First-principles data

Formula & Space group & Method & Magnetic moment [μB per atom] \\
\hline
GaVO4 & I-4 & DFT (PBE) & 0.00 \\
simple hexagonal silicon & P6/mmm, #191 & DFT (PBE) & 0.00 \\